1. SbGaN2 (#156): PBE+D2 calculated minimum vertical band gap 0.695 eV